β-phase ZrF4(-111), reaction Zr(NMe2)3* + F* → Zr vacancy + ZrF(NMe2)3(g) at a top Zr atom (originally bonded to 6 F), surface unit cell of 1.80 nm² / ωB97M-V//r2SCAN+rVV10 (remark: not checked against measurements; a state may be metastable) / E_des(etch product) 2.77 eV
shorted metal-ferroelectric-metal structure of Pca2_1 HfO2(111) with Ru(0001) as top and bottom electrodes, 6 cation planes thick, hcp Ru strained to fit the film, abrupt single-domain model, polarization counted from cubic fluorite, with 1/2 N added for each outermost cation at its top interface, at the top electrode / PBEsol with a finer k-mesh on r2SCAN+rVV10 geometries (remark: the same calculation in r2SCAN+rVV10 missed its lab check; includes any change in the interface's bonding) / change in the interfacial barrier E_C − E_F on ferroelectric switching (P away from minus toward the electrode) -0.05 eV
trinickel aluminide (Ni3Al) (space group Pm-3m), anti-site disordering, degree of long-range order 0.74 on a scale from 0 (random) to 1 (ordered), ferromagnetic initial guess / DFT-PBEsol (remark: any ferromagnetism of this host is weak, and may not be real) / average local moment magnitude 0.13 μ_B / maximum absolute atomic magnetic moment 0.55 μ_B
monoclinic hafnium oxide, Sr_Hf-Cu_i, charge +2, spin 1/2, about C1 symmetry, nucleus: Hf with 7 O at 2.01 to 2.45 Å, 2.04 Å from the atom with the most spin / PBEsol on HSE06 geometries (remark: the isotropic part lacks core polarization) / ¹⁷⁷Hf isotropic hyperfine parameter a_iso -16.1 MHz / ¹⁷⁷Hf dipolar HFC A_dip (A∥ = A_iso + 2A_dip) -0.77 MHz
the gas-phase addition Mo((CH3)3CN)2(N(CH3)2)2 + BH3 → MoH(BH2NC(CH3)3)((CH3)3CN)(N(CH3)2)2 / ωB97X-D3(BJ) / singlet TS entropy with respect to the isolated reactants (step 2 of 2, 298 K, 1 bar) -191.5 J/(mol K) / ΔE_ZPE (separated reactants → transition state of singlet step 2 of 2) 14.0 kJ/mol
4H-silicon carbide (space group P6_3mc), B_C-B_Si, 4H polytype, charge 0, Cs symmetry, local vibrational mode: the 2nd highest of 2, mostly of atoms other than the defect's B and B, in a phonon gap / PBEsol at r2SCAN's lattice (remark: its lab check passed, but had no case like this) / ν_harm 654 1/cm
bare Ge(100), with buckled dimers (p(2×2)), surface Ge atom (bonded to 3 Ge, and to C of the adsorbate; 0.4 Å below the adsorbate-free surface's top heavy atom; one of 2 alike) beside intact adsorbed benzene, coverage 0.78 per nm² / r2SCAN on r2SCAN+rVV10 geometries / Bader effective charge of germanium in the ground state 0.29 e / Bader charge of Ge with the core hole (hole charge included) -0.04 e / initial-state Ge 3d5/2 CLS range over like atoms (max − min) 0.16 eV
Tm-doped monoclinic HfO2 (P21/c) with Tm on 6.25% of cation sites and charge-compensating vacancies on 1.56% of O sites, fully relaxed Hf30Tm2O63 supercell, one special quasi-random structure / r2SCAN+rVV10 (remark: not checked against measurements) / pseudocubic short-axis length 5.109 angstrom / median of the three pseudocubic lattice parameters 5.196 angstrom / longest pseudocubic axis 5.274 angstrom
GeSe2 in non-crystalline form, reaction Ge-Se + NH3 → Ge-NH2 + H-Se of one molecule with one Ge-Se bond, attack on the Ge of an GeSe4 unit at one 2.4 Å bond chosen for a low saddle point, leaving Se shared by 2 Ge with a bridging angle of 79° / transition-state theory on r2SCAN+rVV10 (remark: not checked against measurements; a learned potential made the glass; a higher saddle may lie on the way; no tunnelling or back reaction) / log₁₀ A (pre-exponential factor A in s⁻¹, with zero-point correction, 900 °C) 13.6
bare Pt(111) slab, surface Pt atom (bonded to 9 Pt, and to N of the adsorbate; 0.2 Å above the adsorbate-free surface's top heavy atom; one of 2 alike) beside the adsorbed product of the step SiMe3* → SiMe2* + Me* (earlier: SiMe3(NMe2) dissociates at its bond to NMe2), adsorption density 0.94 nm⁻² / r2SCAN+rVV10 (remark: the program warned about the relaxation's electronic state; the product may have lower forms) / shortest Pt-Pt bond distance 2.75 angstrom / largest bonded Pt–Pt distance 2.98 angstrom / distance from surface Pt to the bonded N atom of the adsorbate 2.13 angstrom
Cl_Co at the Si-terminated CoSi2(111)/Ru(0001) coincidence interface, 1 solute per 0.86 nm², 7:13 surface unit cell match, twist angle 5.2°, Ru strain 2% and 2% / DFT-PBEsol (remark: not checked against measurements; an idealized interface, with no sites tried inside the Ru) / minimum segregation energy over all sites, relative to a substitutional site in bulk CoSi2 (negative if bound) -0.77 eV
near-interfacial V_Si center in a SiO2-on-Si(111) stack, 1.9 Å into the Si from interface 1, Si coordination 4 / DFT-HSE06 (remark: one site in one model; one charge is only metastable; this method missed its lab check) / ε(+2/+1) − E_VBM, Si -0.12 eV / trap depth below the Si conduction band, +2/+1 transition 1.25 eV / (+2/+1) charge transition level above the a-SiO2 VBM 3.38 eV / trap depth below the conduction band of amorphous SiO2, +2/+1 transition 4.09 eV
product adduct in the gas-phase ligand-exchange reaction of SnCl2 with GeH4 to give SnHCl and GeH3Cl, multiplicity = 1 / ωB97X-D3(BJ) / scissile Sn–Cl bond distance 2.79 angstrom / bond order (Mayer) of the Sn–Cl bond broken on going from reactants to products 0.30 / scissile Ge–H bond distance 3.51 angstrom / bond order (Mayer) of the Ge–H bond broken on going from reactants to products 0.00 / d(Sn–H) for the bond formed by the reaction 1.77 angstrom / Sn-H Mayer bond order (bond formed by the reaction) 0.94
6-atom magnesium cluster on the bare (0001) face of β-Si3N4, no reaction with the surface / r2SCAN+rVV10 (remark: this method missed its lab check; an atom lies within the surface; the surface is metastable, as it has a lower form; the flat form isn't level) / E_upright/heaped − E_flat 0.90 eV
Si on Hf's site near the interface of amorphous HfO2 on amorphous In3GaZn2O8, 0.2 Å into the amorphous In3GaZn2O8 from interface 1, at a site bonded to 6 O, Fermi level at the VBM of amorphous In3GaZn2O8, against Si and hcp Hf / HISS (remark: one site in one model; not converged with the cell's size; a hybrid's energy for a metal is a doubtful reference; not checked against measurements) / formation energy (q = +2) -0.05 eV
amorphous InGaZnO4 with 6.9 OH/nm², band of the Ga-F stretch of F bonded to Ga and W (mixed with the Zn-O stretch of OH bonded to two Zn; one mode per cell) at the reacting site before the step O-H* + O-WF5* → (O)2WF4* + HF (earlier: WF6 binds at O-H and loses F as HF), 1.2 nm² supercell / rev-vdW-DF2 (remark: not checked against measurements; one small patch, and a learned potential made the glass; less sure, as it couples to atoms that were held) / infrared intensity I_⊥ (per cell, field perpendicular to the surface plane) 1.8 km/mol
H interstitial in amorphous In-Sn-Zn-O (In:Sn:Zn = 4:1:1), number of atoms: 150, sample index: 1 / DD-PBE0 (remark: a learned potential made the glass; the activation energy is too high, to judge by measurements on In-Ga-Zn oxides) / macroscopic migration barrier, highest saddle on the easiest long-range path minus deepest-site energy, q = +1 1.28 eV
lone scandium atom on a free-standing one-layer 1T-HfS2 membrane with one missing S atom in the top face, TS for passing through the sheet / r2SCAN+rVV10 / out-of-plane position relative to the sheet center plane 0.56 angstrom / Bader effective charge of Sc, positive for electron loss 1.60 e / nearest-neighbor Sc–S distance 2.42 angstrom / nearest-neighbor Sc–Hf distance 2.88 angstrom / energy cost of deforming the sheet 4.35 eV
wurtzite AlN (space group P63mc), Be on Al's site next to a vacancy of N, net spin 0 μB at charge +2 and 1 μB at charge +1 / DD-r2SCAN (remark: such values missed their lab check) / structural relaxation energy of the q = +2 state from the atomic positions of the q = +1 state 1.34 eV / Huang–Rhys factor for lattice relaxation after the charge-state change +1 → +2, evaluated in charge state +2 35 / effective mode energy in charge state +2, one-dimensional +2/+1 configuration coordinate 34 meV / structural relaxation energy of the q = +1 state from the atomic positions of the q = +2 state 1.36 eV / Huang–Rhys factor for lattice relaxation after the charge-state change +2 → +1, evaluated in charge state +1 34 / effective mode energy in charge state +1, one-dimensional +2/+1 configuration coordinate 36 meV
dissociation of adsorbed SiHI2 to adsorbed SiHI and I on Sc/Si-terminated ScSi(010) (unit cell with c < a < b) / harmonic transition-state theory on optB88-vdW//rev-vdW-DF2 (remark: the same calculation in rev-vdW-DF2 missed its lab check on barriers; the saddle has no imaginary mode on a rigid slab; a reactant or product has no intact minimum; further bonds break past the saddle) / log10 of the forward rate constant in s⁻¹ at 200 °C 12.3 / log10 of the forward rate constant in s⁻¹ at 300 °C 12.3 / log10 of the forward rate constant in s⁻¹ at 400 °C 12.3
a-In–Ga–Zn–O with cation ratio In:Ga:Zn = 3:2:1, In atom (bonded to 5 O and 1 H; to 6 O without the defect; 2.17 Å from the defect) at interstitial H (charge -1; as H on metal; nearest metals In at 1.8 Å, In at 2.2 Å, Zn at 2.8 Å, In at 3.2 Å and Ga at 3.4 Å) / DFT-r2SCAN (remark: such values missed their lab check, which had only other elements; a learned potential made the glass; usually not the lowest form at this charge) / ¹¹⁵In quadrupolar coupling constant C_Q -275 MHz / EFG asymmetry parameter η 0.57
F-covered amorphous SiO2 (4.1 F atoms/nm²), ligand transfer F* + SOCl2 → Cl* + SOFCl, which hands Cl to a top Si atom (originally bonded to 3 O and 1 F), surface unit cell of 1.45 nm² / r2SCAN+rVV10 (remark: this method missed its lab check on barriers; one patch of a glass that a learned potential made; the surface is metastable, as it has a lower form) / forward activation barrier starting from the adsorbed reactant 2.30 eV / transition-state energy relative to the separated reactants 1.82 eV / transition-state energy relative to the adsorbed products 1.72 eV / maximum energy climb along the path through desorption, from any state to a later one 2.30 eV
protolytic elimination of HCl from Ta(NH2)2Cl3 + NH3 to form Ta(NH2)3Cl2 in the gas phase / r2SCAN-D4//ωB97X-D3(BJ) (remark: the same calculation in ωB97M-V missed its lab check on transition metals' reaction enthalpies) / molar reaction enthalpy Δ_rH at T = 298 K 59.9 kJ/mol
amorphous gallium zinc oxide with an atomic Ga:Zn ratio of 1:1, O atom (bonded to 1 Ga and 2 Zn; to 2 Ga and 2 Zn without the defect; 3.23 Å from the defect) at interstitial H (charge -1; as a hydroxyl; nearest metals Zn at 2.2 Å, Zn at 2.5 Å, Ga at 2.7 Å, Ga at 2.8 Å and Ga at 3.0 Å) / LAK on r2SCAN geometries (remark: such values missed their lab check; a learned potential made the glass; metals trap two of the electrons) / ¹⁷O NMR quadrupolar coupling parameter C_Q -3.24 MHz
Ge at the coincidence interface of Ru(0001) with N-terminated TiN(111), one solute atom per 1.01 nm², matched at 16:13 surface cells, rotated by 13.9°, TiN strained by 0.3% and 0.3% / RPBE (remark: the same calculation in r2SCAN missed its lab check; an idealized interface, with no sites tried inside the TiN) / Rice-Wang change in work of separation per solute atom, solute on the Ru fracture surface (negative if embrittling) -1.21 eV
slab model of the tetragonal Hf0.5Zr0.5O2 (112) surface (P42/nmc, free-standing, 8 cation layers), indexing cell 3.6 × 3.6 × 5.2 Å, alternate-plane Hf/Zr order, substitution per face: 2 × (2 F for one O) per 37 Å² / r2SCAN+rVV10 (remark: not checked against measurements; it may have no barrier to the lower form; only metastable) / surface energy γ (mean of both faces, relative to the crystal and free HF and H2O at 0 K) -0.47 J m-2 / relative energy ΔE with the bulk m-phase (P21/c) and isolated HF and H2O at 0 K as reference states -40.3 meV per cation / ΔE above the lowest-energy configuration found for the same film 20 meV per cation / abs. face-to-face vacuum-level offset 0.01 eV
the gas-phase ion-pair formation e⁻ + WCl4(OiPr)2 → WCl3(OiPr)2⁺ + Cl⁻ + e⁻ / PBE0-D3(BJ)//ωB97X-D3(BJ) (remark: not checked against measurements) / thermochemical threshold at 0 K 6.19 eV
HfO2/Si(001), Hf atom (bonded to 5 O at 2.02 to 2.18 Å; 2.1 Å from the defect's centre; 2.5 Å into the amorphous HfO2 from the interface) at an O vacancy (charge 0; 2.7 Å into the amorphous HfO2 from the interface) in a stack / PBEsol ΔSCF on HSE06 geometries (remark: atoms' shifts narrowly missed their lab check; one small model of the interface; the frozen core made Hf's shifts 21% too large in test molecules) / Hf 4f core-electron binding energy shift (ΔCEBE), zeroed at the interior average of the amorphous HfO2 film without the defect -0.55 eV / initial-state term of the Hf 4f XPS chemical shift, measured from the mean peak position within the amorphous HfO2 layer of the model without the defect -0.09 eV / final-state contribution to the Hf 4f core-level shift relative to the mean line inside defect-free amorphous HfO2 -0.46 eV
gaseous NbCl5(PMe3), name: pentachloro(trimethylphosphine)niobium / ωB97M-V without VV10//ωB97X-D3(BJ) / total dipole moment 5.76 D
ferroelectric o-phase (Pca21) ZrO2 (001) layer between two grounded Ti-terminated TiN (111) contacts, 8 cation planes thick, rock-salt TiN strained to fit the film, abrupt single-domain model, polarization counted from cubic fluorite, with 1/2 O removed and 1/2 N added for each outermost cation at its top interface, polarized away from the top interface / RPBE on r2SCAN+rVV10 geometries (remark: not checked against measurements; a band edge is near the Fermi level in r2SCAN+rVV10, so carriers may spill into the film; electrons in the film probably pin an interface's barrier; a band edge is near the Fermi level in r2SCAN+rVV10, so carriers may spill into the film in the reference capacitor; electrons in the film probably pin an interface's barrier in the reference capacitor) / change in electron barrier height at the top interface relative to the stoichiometric interface 0.13 eV
iridium oxide (IrO2) (space group P4_2/mnm), Ga_Ir defect / DFT-r2SCAN / QTAIM atomic charge q(Ga) 2.04 e / Ga magnetic moment 0 μ_B / trace of the relaxation volume tensor -2.1 Å³ / shortest Ga-O interatomic distance 1.96 angstrom
a-In–Ga–Zn–O with cation ratio In:Ga:Zn = 2:3:1, O atom (bonded to 2 In and 1 Ga; 3.95 Å from the defect) at an O vacancy (charge +2; the missing O was bonded to 1 In and 2 Ga; nearest metals Ga at 1.9 Å, In at 2.0 Å, Ga at 2.2 Å, In at 2.9 Å and Ga at 3.6 Å) / DFT-r2SCAN (remark: such values missed their lab check; a learned potential made the glass; includes a lasting rearrangement of the glass) / ¹⁷O NMR quadrupolar coupling parameter C_Q 3.06 MHz / EFG asymmetry parameter η 0.41